Ba2CoSbO6 (I4/mmm) / r2SCAN+U / B/G: 1.51 / longitudinal acoustic velocity: 6.00 km s⁻¹ / transverse elastic wave velocity vt: 3.56 km s⁻¹ / mean sound speed: 3.94 km s⁻¹ / T_Debye: 495 K / glass limit of κ_lat: 1.3 W m-1 K-1